DFT results

compound & symmetry & method & lowest E$_{f}$ (antisite pair) [eV] \\
\hline
Ti$_{2}$AlC MAX phase & P6$_{3}$/mmc & DFT-r2SCAN & 3.07 \\
BaPtAs & P$\bar{6}$m2 & DFT-r2SCAN & 1.03 \\